First-principles data

| Crystal | System | Method | Remark | Result |
|---|---|---|---|---|
| non-crystalline HfO2 carrying 6.7 OH per nm² of surface | surface O atom (bonded to 2 Hf, and to C of the adsorbate; 2.2 Å below the adsorbate-free surface's top heavy atom) beside intact adsorbed CH2, coverage 0.84 per nm² | HSE06 ΔSCF on r2SCAN+rVV10 geometries | its lab check passed, but had no case like this; one small patch, and a learned potential made the glass; at best metastable, as a reacted form is lower; a bond of the surface opens | O 1s BE (vs. E_vac of the adsorbate-free surface, one-point calibration to experiment) 535.49 eV; O 1s binding energy shift relative to the substrate peak 1.14 eV |
| α-cristobalite SiO2(101) surface with 4.9 single silanol groups per nm² | O atom (in C4H10BO2; bonded to B and C; one of 2 alike) of the adsorbed product of the step O-H* + B(OEt)3 → O-B(OEt)2* + EtOH, coverage 0.61 per nm² | PBEsol ΔSCF on r2SCAN+rVV10 geometries | its lab check passed, but had no case like this; the product may have lower forms | O 1s BE (vs. E_vac of the adsorbate-free surface, one-point calibration to experiment) 538.11 eV; O 1s binding energy shift relative to the substrate peak 0.16 eV |
| bare TiO2 anatase (101) surface | surface O atom (bonded to 2 Ti, and to Si of the adsorbate; 0.2 Å above the adsorbate-free surface's top heavy atom) beside reacted SiHCl3 (split into Cl2HSi (on O and Ti) and Cl (on Ti)), coverage 0.86 per nm² | r2SCAN ΔSCF on r2SCAN+rVV10 geometries | its lab check passed, but had no case like this; other products may be lower | O 1s BE (vs. E_vac of the adsorbate-free surface, one-point calibration to experiment) 536.86 eV; O 1s binding energy shift relative to the substrate peak 1.28 eV; O 1s BE shift from the substrate line (initial-state part only) 0.31 eV; ΔBE_final(O 1s) vs. substrate peak 0.97 eV |